Compound, Symmetry, Method, Result
C9H14BrNO, Cc, r2SCAN+rVV10, C 2p orbital occupancy per atom 2.9; centre of gravity of the occupied C 2p states with respect to the top of the valence band -5.09 eV; H 1s orbital occupancy per atom 0.7; centre of gravity of the occupied H 1s states with respect to the top of the valence band -5.25 eV; O 2p orbital occupancy per atom 4.6; centre of gravity of the occupied O 2p states with respect to the top of the valence band -2.47 eV
tetragonal Pd12Cu3Al, "P4/mmm, No. 123", r2SCAN, Pd 4d orbital occupancy per atom 9.3; occupied Pd 4d band centre relative to EF -2.72 eV; Cu 3d orbital occupancy per atom 9.8; occupied Cu 3d band centre relative to EF -2.12 eV; Al 3p orbital occupancy per atom 2.0; occupied Al 3p band centre relative to EF -4.00 eV